DFT results

According to r2SCAN, rhombohedral BaMg(CO3)2 (#148) has a mean electron effective mass of 0.97 m_e.
According to r²SCAN+rVV10, tetragonal CuGaGeTe4 (#82) has a mean electron effective mass of 0.45 m_e.
According to r²SCAN+rVV10, triclinic UCl3·7H2O (#2) has a mean electron effective mass of 0.78 m_e.
According to r²SCAN+rVV10, rhombohedral Rb2AuI (#166) has a mean electron effective mass of 0.53 m_e.
According to r²SCAN+rVV10, La2GeI2 (R-3m) has a mean electron effective mass of 0.48 m_e.
According to r²SCAN+rVV10, tetragonal Rb2TlVSe4 (#121) has a mean electron effective mass of 1.50 m_e.
According to r2SCAN, orthorhombic AgInF4 (#65) has a mean electron effective mass of 0.51 m_e.
According to r2SCAN, monoclinic Ba3CuPu2O9 (#12) has a mean electron effective mass of 36.00 m_e.
According to r2SCAN, trigonal Rb2LiRhH6 (#164) has a mean electron effective mass of 1.20 m_e.
According to r2SCAN, tetragonal Ba4CaZr5O15 (#121) has a mean electron effective mass of 0.72 m_e.
At the r2SCAN level, Ca8P5Br (I-4) shows a mean electron effective mass of 1.60 m_e.
According to r²SCAN+U, Ca3V2O7 (Cm) has a mean electron effective mass of 3.40 m_e.